1. Ta3AlC2 (P63/mmc), +1% uniaxial strain along [0001]: r²SCAN+SOC density of states within about 0.4 eV of the Fermi level 0.165 states/eV per atom, energy relative to the unstrained cell 1.372 meV/atom, uniaxial stress, positive in tension 3.405 GPa
2. tetragonal Al3NiPt4 (#139): HSE06 hybrid DFT density of states within about 0.4 eV of the Fermi level 0.302 states/eV per atom, shear modulus (Hill average) 84.99 GPa, Young's modulus (Hill average) 225.7 GPa, highest zone-centre vibration of the computed cell 348.8 cm⁻¹, Poisson's ratio (Hill average) 0.328, longitudinal speed of sound in a polycrystal 4.901 km/s
3. cubic CuGa5O8 (#216): PBEsol+D3(BJ) density of states within about 0.4 eV of the Fermi level 0.403 states/eV per atom, spin polarisation near the Fermi level -24.30 %, largest spin moment on one atom 0.179 μB
4. monoclinic Ca2PdZn2 (#12): SG4 density of states within about 0.4 eV of the Fermi level 0.530 states/eV per atom